Simulation summary

Q: What does HSEsol give for orthorhombic Zn5SSe3Te (Imm2, No. 44) (+1.6% biaxial strain in the (001) plane)?
A: The calculated energy band gap is 1.87 eV.

Q: What does PBE+D3(BJ) give for 1T-HfS2?
A: The volume is 21.7 Å^3/atom.

Q: What does PBEsol give for tetragonal Mn2CaSrO6 (P4/mmm, No. 123) (remark: not the ground state)?
A: The density is 5.225 g/cc, the average nearest-neighbour interatomic distance is 2.031 Å, the unit-cell edge length a is 5.314 Å, the lattice constant c is 3.754 Å and the ⟨d⟩ from the Mn site to its 6 NNs is 1.878 Å.

Task: estimate the PBE result for hexagonal Tl (P6_3/mmc, No. 194) (at 3 GPa).
Answer: (ρλ)_ab 11.85 10⁻¹⁶ Ω m² and out-of-plane (c-axis) ρλ product 8.237 10⁻¹⁶ Ω m²

Q: What does PBEsol give for a sheet of MnClI (remark: not the ground state)?
A: The magnetic moment is 1.67 μB/atom.

Q: What does r²SCAN give for Hg5Se4Te (I-4m2) (-1% uniaxial strain along [001])?
A: The unit-cell edge length a is 4.469 Å, the lattice constant c is 30.82 Å, the density is 7.805 g/cc, the average nearest-neighbour interatomic distance is 2.702 Å, the d_min(Te–first shell) is 2.813 Å and the longest Te–neighbour distance in the first coordination sphere is 2.813 Å.

Q: What does PBEsol give for trigonal ordered In0.5Ga0.5N (P3m1, No. 156) (-1.2% uniaxial strain along [0001])?
A: The unit-cell edge length a is 3.365 Å, the lattice constant c is 5.435 Å, the density is 6.624 g/cc, the average nearest-neighbour interatomic distance is 1.988 Å, the d_min(N–first shell) is 1.915 Å and the longest N–neighbour distance in the first coordination sphere is 2.160 Å.

Task: estimate the PET-OMAD-S (machine-learned potential) result for wurtzite InAs.
Answer: softest optical mode frequency at q = 0 (negative if unstable) 40.24 1/cm

Task: estimate the LDA result for PtAl (R-3m).
Answer: near-Fermi-level density of states (DOS, window half-width ≈ 0.2 eV) 0.265 states/eV per atom, Fermi velocity averaged over the Fermi surface 9.808 10⁵ m/s and ΔE relative to P213 262.1 meV per atom

Task: estimate the PET-OMat-S (machine-learned potential) result for Y4Se3 (R-3m).
Answer: formation enthalpy -1.52 eV atom⁻¹

Task: estimate the LDA result for Ba2RuNbO6 (P4/mmm) (+1% uniaxial strain along [110]).
Answer: near-Fermi-level density of states (DOS, window half-width ≈ 0.2 eV) 0.423 states/eV per atom, spin polarization ratio near the Fermi energy -4.89 % and highest spin magnetic moment among all atomic sites 0.361 Bohr magnetons

Task: estimate the PBEsol result for fluorite-type CoSi2 (Fm-3m) (at 6 GPa).
Answer: near-Fermi-level density of states (DOS, window half-width ≈ 0.2 eV) 0.326 states/eV per atom, Fermi velocity averaged over the Fermi surface 7.747 10⁵ m/s, direction-averaged Drude plasma frequency 6.593 eV and orientationally averaged ρλ figure of merit 9.048 10⁻¹⁶ Ω m²
In experiments on CoSi2 (Fm-3m) at ambient pressure, the plasma energy is 5.8 eV (optical).